At the r2SCAN level, Zr_Al at the (211) twin boundary in θ-CuAl2 (most stable solute configuration, Γ = 1/0.74 atoms/nm²) shows a smallest Zr-Cu spacing around the Zr solute of 2.70 Å, a smallest Zr-Al spacing around the Zr solute of 2.75 Å, a q_Bader of the Zr solute of 1.28 e and a Voronoi volume of the Zr solute of 16.4 Å³.